- intermetallic ZrNb<sub>4</sub> [#12], lattice parameters set to TiNb<sub>4</sub> values: HSEsol computed band gap 0.00 eV
- LiCuGa<sub>2</sub>Se<sub>4</sub> (lithium copper gallium selenide) [#121], -0.5% uniaxial strain parallel to [100]: PET-OMAD-S (machine-learned potential) elastic strain energy 0.060 meV atom⁻¹, uniaxial stress σ (positive in tension) -0.184 GPa